Calculated properties

formula, space group, system, method, remark, dilatation ΔV/V [%]
rhombohedral NbMoCN, R3m, at p = 12 GPa, DFT (PBE), -, -3.882
rhombohedral LiNaClI, R3m, at p = 0.5 GPa, DFT (PBE), -, -2.296
15R-ZnS, -, at p = 3 GPa, DFT (PBEsol), -, -3.359
trigonal mercury zinc selenide (HgZnSe₂), P3m1, at p = 4.5 GPa, r2SCAN meta-GGA, -, -6.740
trigonal Ga₂BAs₃, P3m1, at p = 1.5 GPa, r2SCAN meta-GGA, -, -1.678
trigonal tantalum molybdenum nitride (TaMo₂N₃), P3̄m1, at p = 9 GPa, r2SCAN meta-GGA, -, -2.497
tetragonal sodium lanthanum zirconium oxide (NaLaZr₂O₆), P4/mmm, at p = 4 GPa, DFT (PBE), -, -2.404
tetragonal ruthenium cobalt nickel silicide (Ru₂CoNiSi₈), P4mm, at p = 3 GPa, DFT (PBE), -, -1.813
Au2O3I, R-3m, at 8 GPa, DFT (PBEsol), -, -9.255
hexagonal potassium sodium selenide (K₅NaSe₃), P6̄2m, at p = 3 GPa, DFT (PBE), -, -17.26
tetragonal Ni₂LuB₂C, I4/mmm, at p = 2 GPa, DFT (PBE), -, -1.023
trigonal niobium tungsten molybdenum sulfide (NbW₂MoS₈), P3m1, at p = 4 GPa, PBE+D3(BJ), -, -5.714
tetragonal Zr₂Ge₂TeO, P4mm, at p = 2.5 GPa, DFT (PBE), -, -2.404
tetragonal titanium tin sulfide (Ti₃SnS₈), P4̄m2, at p = 20 GPa, DFT (PBE), -, -16.21
tetragonal scandium strontium vanadium oxide (ScSr₂VO₆), P4/mmm, at p = 4 GPa, DFT (PBE), -, -2.599
Ca2Ni6P5, I4/mmm, at 2 GPa, DFT (PBEsol), -, -1.330
rhombohedral Al₄C₂Ge, R3m, at p = 4 GPa, DFT-LDA, -, -4.699
MoReTe4, P-6m2, at 1 GPa, rev-vdW-DF2, -, -2.634
trigonal Ge₅C₃, P3m1, at p = 4 GPa, r2SCAN meta-GGA, -, -3.815
rhombohedral In₄C₂Ge, R3m, at p = 8 GPa, rev-vdW-DF2, -, -11.72
tetragonal strontium titanium tin oxide (Sr₂TiSnO₆), I4/m, at p = 8 GPa, DFT (PBE), -, -4.629
rhombohedral scandium indium aluminum oxide (ScIn₂AlO₆), R3, at p = 10 GPa, DFT (PBEsol), -, -4.833
LaFeO3, R-3c, at 12 GPa, DFT (PBEsol), -, -5.681
AgCoO2, P4/mmm, at 8 GPa, DFT (PBE), not the ground state, -5.934